Simulation summary

Formula & Space group & Functional & Result \\
\hline
SrSnSe2 & P4/mmm & r²SCAN+rVV10 & electron effective mass in the ab plane 0.076 m0; c-axis electron effective mass 0.76 m0 \\
triclinic perovskite bismuth nickelate & - & r²SCAN+U & effective mass mn* for electrons 21° away from the a axis 1.2 m0; electron effective mass me* at 9° from the (001) normal 1.6 m0; conduction-band effective mass 22° off the ac-plane normal 2.8 m0 \\
Sr2ZnO3 & Pnma & r2SCAN & electron effective mass along the b axis 0.32 m0; electron effective mass along a 0.37 m0; c-axis electron effective mass 0.38 m0 \\
IrPTe & P21/c & r2SCAN & electron effective mass along the b axis 0.56 m0; effective mass mn* for electrons 5° away from the a axis 0.68 m0; electron effective mass me* at 5° from the (001) normal 0.98 m0 \\
BaSr(CN2)Cl2 & Cm & r2SCAN & electron effective mass along the b axis 0.44 m0; effective mass of electrons in the [101] direction 0.52 m0; effective electron mass at 16° to the [10−1] direction 0.60 m0 \\
K4Tm3ScSe8 & R-3m & r²SCAN+rVV10 & electron effective mass in the ab plane 0.65 m0; c-axis electron effective mass 1.0 m0 \\
InGaCl4 & Pnma & r²SCAN+rVV10 & electron effective mass along the b axis 0.66 m0; c-axis electron effective mass 2.2 m0; electron effective mass along a 3.8 m0 \\
Tb2DyYN4 & P2/m & r2SCAN & electron effective mass along the b axis 0.18 m0; effective mass of electrons in the [10−1] direction 0.19 m0; effective mass of electrons in the [101] direction 0.20 m0 \\
NbO2I & Pnma & r²SCAN+rVV10 & c-axis electron effective mass 0.45 m0; electron effective mass along the b axis 0.87 m0; electron effective mass along a 3.7 m0 \\
LiMg4V3O12 & I-42d & r2SCAN & electron effective mass in the ab plane 7.9 m0 \\
CsPaOBr4 & C2/m & r²SCAN+rVV10 & electron effective mass along the b axis 13 m0 \\
C16H9ClF3N3O2 & Pc & r²SCAN+rVV10 & c-axis electron effective mass 7.1 m0; electron effective mass along the b axis 9.6 m0 \\